Simulation summary

[r2SCAN molecular dynamics] Cu(100), with half a layer of Cl in fourfold hollows (c(2×2)), recoil ejection of Cl from the surface, Cl knocked outward at 0° to the surface normal, no atom higher, 4 Cl-Cu bonds to the substrate, 1.01 nm² supercell at 0 K (remark: this method missed its lab check on differences between elements' cohesive energies; the fragment may still share charge with the slab where its flight was stopped): recoil energy threshold = 3.56 eV, ratio of the recoil energy threshold to the removal energy with atoms held fixed = 1.04
[r2SCAN molecular dynamics] β-Si3N4(10-10) covered with NH2 (4.5 nm⁻²) and NH (4.5 nm⁻²), recoil ejection of Si(NH2) from the surface, outward momentum normal to the surface imparted to the entire Si(NH2) moiety, attached via 3 Si–N bonds with its Si lying 2.23 Å beneath the topmost atom, 1.32 nm² simulation cell, 0 K (remark: not checked against measurements; the threshold for a recoil of one of its atoms alone could be quite different): recoil energy threshold = 18.0 eV, ratio of the recoil energy threshold to the removal energy with atoms held fixed = 1.43
[r2SCAN molecular dynamics] Si(100)-(2×1), with one H on each dimer atom, then modified (H replaced by Cl: 6.8 per nm²), recoil ejection of Cl from the surface, kick along the outward normal to the Cl atom, which has 1 Cl-Si bond to the surface and is outermost, 1.18 nm² cell at 0 K (remark: this method missed its lab check on differences between elements' cohesive energies): recoil energy threshold = 5.02 eV, ratio of the recoil energy threshold to the removal energy with atoms held fixed = 1.24
[r2SCAN molecular dynamics] hydroxylated monoclinic HfO2(001), with 7.6 bridging OH per nm², recoil ejection of OH from the surface, outward momentum normal to the surface imparted to the entire OH moiety, attached via 2 O–Hf bonds with its O lying 0.51 Å beneath the topmost atom, 1.06 nm² simulation cell, 0 K (remark: not checked against measurements; the threshold for a recoil of one of its atoms alone could be quite different): recoil energy threshold = 7.63 eV, ratio of the recoil energy threshold to the removal energy with atoms held fixed = 1.25
[r2SCAN molecular dynamics] HF-modified H:Si0.5Ge0.5(100)-(2×1) (4.9 added HF/nm², originally one H per dimer atom), recoil ejection of F from the surface, T = 0 K, cell area A = 1.22 nm², outward recoil ⊥ surface, outermost F bound to 1 surface Si (remark: not checked against measurements): recoil energy threshold = 7.72 eV, ratio of the recoil energy threshold to the removal energy with atoms held fixed = 1.15
[r2SCAN molecular dynamics] pristine (100) facet of MgO, recoil ejection of O from the surface, kick 25° from the outward normal at a random open azimuth to the O atom, which has 5 O-Mg bonds to the surface and is outermost, 1.41 nm² cell at 0 K (remark: not checked against measurements): recoil energy threshold = 12.5 eV, ratio of the recoil energy threshold to the removal energy with atoms held fixed = 1.32
[r2SCAN molecular dynamics] fluorinated α-Al2O3(0001), with 15.3 bridging F per nm², recoil ejection of F from the surface, kick along the outward normal to the F atom, which has 2 F-Al bonds to the surface and is outermost, 1.37 nm² cell at 0 K (remark: not checked against measurements): recoil energy threshold = 9.23 eV, ratio of the recoil energy threshold to the removal energy with atoms held fixed = 1.18
[r2SCAN molecular dynamics] α-cristobalite SiO2(101) with 4.9 Si-H per nm², recoil ejection of H from the surface, kick along the outward normal to the H atom, which has 1 H-Si bond to the surface and is outermost, 1.63 nm² cell at 0 K (remark: not checked against measurements): recoil energy threshold = 4.40 eV, ratio of the recoil energy threshold to the removal energy with atoms held fixed = 1.03
[r2SCAN molecular dynamics] clean Ru(0001) surface after addition of 5.3 Cl/nm², recoil ejection of Cl from the surface, Cl knocked outward at 0° to the surface normal, no atom higher, 3 Cl-Ru bonds to the substrate, 0.76 nm² supercell at 0 K (remark: this method missed its lab check on differences between elements' cohesive energies): recoil energy threshold = 3.96 eV, ratio of the recoil energy threshold to the removal energy with atoms held fixed = 1.01
[r2SCAN molecular dynamics] pristine (-111) facet of m-ZrO2, recoil ejection of O from the surface, O knocked outward at 0° to the surface normal, no atom higher, 2 O-Zr bonds to the substrate, 1.33 nm² supercell at 0 K (remark: not checked against measurements): recoil energy threshold = 10.3 eV, ratio of the recoil energy threshold to the removal energy with atoms held fixed = 1.09